First-principles data

## wurtzite AlN (P63mc), Au on Al's site
DD-RSH-CAM results
dNN(Au–N) at q = +2: 2.03 Å
displacement of Au from the lattice site in charge state +2: 0.08 Å
dNN(Au–N) at q = +1: 2.13 Å
displacement of Au from the lattice site in charge state +1: 0.01 Å
dNN(Au–N) at q = 0: 2.12 Å
displacement of Au from the lattice site in charge state 0: 0.11 Å

## beta-Si₃N₄, Au on the Si site (Au(Si))
HSE results
dNN(Au–N) at q = +1: 1.93 Å
displacement of Au from the lattice site in charge state +1: 0.35 Å
dNN(Au–N) at q = 0: 1.94 Å
displacement of Au from the lattice site in charge state 0: 0.37 Å
dNN(Au–N) at q = -1: 1.96 Å
displacement of Au from the lattice site in charge state -1: 0.37 Å